DFT results

compound & theory & remark & result \\
\hline
a-In–Si–Te (12 at.% In, 20 at.% Si and 68 at.% Te) & r²SCAN with HSE06's shift & a learned potential made the glass; this method failed a lab check: Tauc gap, between like materials & calculated Tauc gap 0.996 eV \\
amorphous Hf58Y33Si9 oxynitride with 22% N & r²SCAN with HSE06's shift & a learned potential made the glass & calculated Tauc gap 4.05 eV; n at 633 nm 2.157 \\
amorphous titanium hafnium aluminum oxide (Hf/(Ti+Hf+Al) = 0.36, Al/(Ti+Hf+Al) = 0.12) & r²SCAN with HSE06's shift & a learned potential made the glass & calculated Tauc gap 4.13 eV; n at 633 nm 2.204 \\
amorphous silicon phosphorus boron oxide (P/(Si+P+B) = 0.24, B/(Si+P+B) = 0.2) & r²SCAN with HSE06's shift & a learned potential made the glass & calculated Tauc gap 7.92 eV; n at 633 nm 1.486 \\
a-Ge–Te–S (27 at.% Ge, 40 at.% Te and 33 at.% S) & r²SCAN with HSE06's shift & a learned potential made the glass; this method failed a lab check: Tauc gap, between like materials & calculated Tauc gap 0.689 eV \\
amorphous hafnium zinc tellurium oxide (Hf/(Hf+Zn+Te) = 0.28, Zn/(Hf+Zn+Te) = 0.14) & r²SCAN with HSE06's shift & a learned potential made the glass & calculated Tauc gap 3.90 eV; n at 633 nm 2.052 \\
a-AlLaON (30 at.% Al, 14.8 at.% La, 31.5 at.% O and 23.8 at.% N) & r²SCAN with HSE06's shift & a learned potential made the glass & calculated Tauc gap 3.86 eV; n at 633 nm 2.068 \\
amorphous hafnium titanium oxide (Hf0.53Ti0.47O2) & r²SCAN with HSE06's shift & a learned potential made the glass & calculated Tauc gap 4.27 eV; n at 633 nm 2.238 \\